Calculated properties

formula; method; remark; ε∞; static dielectric constant
an amorphous solid of 80.0% TeO2, 20.0% Li2O by moles; r2SCAN+rVV10; a learned potential made the glass; 4.07; 21.1